| Crystal | Symmetry | System | Method | Result |
|---|---|---|---|---|
| rock-salt BaS | - | point defect $\mathrm{Sr_{Ba}}$, under the most favorable growth conditions for the defect | r²SCAN+rVV10 with HSE06 band edges | defect formation energy at mid-gap 0.04 eV |
| Li3BS3 | Pnma | Si on B's site, in the growth that favours it most | r²SCAN with HSE06 band edges | formation energy at the VBM for charge state +1 -0.12 eV; formation energy at the VBM for charge state 0 1.85 eV; formation energy at the VBM for charge state -1 4.69 eV |
| LaNi2B2C | I4/mmm | (101) surface, ending in half a plane of La over Ni | DFT (r2SCAN) | work function φ 2.14 eV |
| alpha-P3N5 | C2/c | interstitial H, in the growth that favours it most | r²SCAN with HSE06 band edges | defect formation energy at mid-gap 1.48 eV |